Computed values

We ran PBEsol on r2SCAN geometries on one impact of a neutral 25 eV Ar atom on F/Si(100) at a coverage of 13.5 atoms/nm² (starting from the clean p(2×2) buckled-dimer surface) (incident along the normal, aimed at a point 0.1 Å from the highest Si atom, on a line that passes 1.30 Å from F 0.8 Å above the top and 1.50 Å from F 0.6 Å above the top, slab at 0 K) (remark: not checked against measurements; one trajectory, not a mean) and found that its permanent energy change of the relaxed substrate and any sputtered or scattered species at rest, referenced to the unbombarded substrate and free projectile is 1.90 eV.
We ran r2SCAN meta-GGA on one impact of a neutral 25 eV Ar atom on fluorinated monoclinic HfO2(-111) at a coverage of 18.3 F nm⁻² (incident along the normal, aimed at a point 0.1 Å from the highest atom, which is F, on a line that passes 0.08 Å from F 1.8 Å above the top and 0.69 Å from Hf at the top, slab at 0 K) (remark: not checked against measurements; one trajectory, not a mean) and found that its permanent energy change of the relaxed substrate and any sputtered or scattered species at rest, referenced to the unbombarded substrate and free projectile is 0.98 eV.